First-principles data

tetragonal LaRhPtAs2 (P4/nmm) / r2SCAN meta-GGA / rhodium 4d occupation number per atom: 8.3 / occupied Rh 4d band center relative to the Fermi level: -2.72 eV / arsenic 4s occupation number per atom: 1.6 / occupied As 4s band center relative to the Fermi level: -11.79 eV / arsenic 4p occupation number per atom: 3.5 / occupied As 4p band center relative to the Fermi level: -4.38 eV
orthorhombic Sr2HgBi2 (Cmc21) / r2SCAN+rVV10 / mercury 5d occupation number per atom: 9.9 / occupied Hg 5d band center relative to the Fermi level: -7.53 eV / bismuth 6s occupation number per atom: 1.8 / occupied Bi 6s band center relative to the Fermi level: -10.84 eV / bismuth 6p occupation number per atom: 4.6 / occupied Bi 6p band center relative to the Fermi level: -1.87 eV